DFT results

Calculations on Eu2Y3S6 [C2/m] with r²SCAN yield a formation enthalpy of -2.42 eV atom⁻¹.

Calculations on Dy2Zn17 [R-3m] with r²SCAN yield a formation enthalpy of -0.29 eV atom⁻¹.

With r²SCAN, we obtain for Pu4PS3 [I4/mmm] a formation enthalpy of -2.04 eV atom⁻¹.

Calculations on RbNiU2S4 [Cmcm] with r²SCAN yield a formation enthalpy of -1.59 eV atom⁻¹.

With r²SCAN, we obtain for MgZrPt [Pnma] a formation enthalpy of -0.86 eV atom⁻¹.

Calculations on Bi6HfO8(PO4)2 [C2] with r²SCAN yield a formation enthalpy of -2.00 eV atom⁻¹.

Calculations on K3NaTe2O8 [P-3m1] with r²SCAN yield a formation enthalpy of -1.51 eV atom⁻¹.

With r²SCAN, we obtain for CaAg8 [I4/mmm] a formation enthalpy of -0.05 eV atom⁻¹.

Calculations on Eu2H2BrCl [P4mm] with r²SCAN yield a formation enthalpy of -1.66 eV atom⁻¹.

Calculations on MnFe6Ga [P-6m2] with r²SCAN yield a formation enthalpy of 0.04 eV atom⁻¹.

With r2SCAN+rVV10, we obtain for potassium hydrogen oxalate (KHC2O4) [P21/c] a formation enthalpy of -1.43 eV atom⁻¹.

Calculations on LaScMn2Si2C [Cm] with r²SCAN yield a formation enthalpy of -0.52 eV atom⁻¹.

Calculations on BaZn2SbAs [P4/nmm] with r²SCAN yield a formation enthalpy of -0.63 eV atom⁻¹.

Calculations on BaPd2Sn2 [P21/m] with r²SCAN yield a formation enthalpy of -0.75 eV atom⁻¹.

Calculations on HfCo6Ge6 [P6/mmm] with r²SCAN yield a formation enthalpy of -0.16 eV atom⁻¹.

With r2SCAN+rVV10, we obtain for TlYMnSe3 [Cmcm] a formation enthalpy of -1.35 eV atom⁻¹.

Calculations on V3Te2Se4 [P3m1] with r2SCAN+rVV10 yield a formation enthalpy of -0.67 eV atom⁻¹.

With r²SCAN, we obtain for Sr4N2BrCl [R-3m] a formation enthalpy of -1.60 eV atom⁻¹.

With r²SCAN, we obtain for HfTi4Zn [P4/mmm] a formation enthalpy of -0.03 eV atom⁻¹.

With r2SCAN+rVV10, we obtain for MgSn4As5 [P3m1] a formation enthalpy of -0.11 eV atom⁻¹.

With r²SCAN, we obtain for Zr2OsSi2 [P4/mbm] a formation enthalpy of -0.93 eV atom⁻¹.

With r2SCAN+rVV10, we obtain for C10H8BCl2N2 [P-1] a formation enthalpy of -0.18 eV atom⁻¹.

With r2SCAN+rVV10, we obtain for UC10O2N2H10Cl4 [P-1] a formation enthalpy of -0.61 eV atom⁻¹.

With r²SCAN, we obtain for Sc2Ag12Al7 [P-3] a formation enthalpy of -0.14 eV atom⁻¹.

Calculations on Cs3SbF8 [P63mc] with r²SCAN yield a formation enthalpy of -2.84 eV atom⁻¹.

Calculations on TaNb4Mo3 [P4/mmm] with r²SCAN yield a formation enthalpy of -0.10 eV atom⁻¹.

Calculations on C10H8Cl2N2O2 [Cc] with r2SCAN+rVV10 yield a formation enthalpy of -0.19 eV atom⁻¹.

Calculations on MgAg4In [C2/m] with r²SCAN yield a formation enthalpy of -0.11 eV atom⁻¹.

Calculations on KCaPuBr6 [P-31c] with r2SCAN+U yield a formation enthalpy of -2.11 eV atom⁻¹.

With r²SCAN, we obtain for Ba4Zn3Ge5 [P-6m2] a formation enthalpy of -0.58 eV atom⁻¹.

Calculations on Ca5MnCl12 [C2/m] with r2SCAN+U+rVV10 yield a formation enthalpy of -2.52 eV atom⁻¹.

With r2SCAN+U+rVV10, we obtain for CoCm7Cl12 [R-3] a formation enthalpy of -1.95 eV atom⁻¹.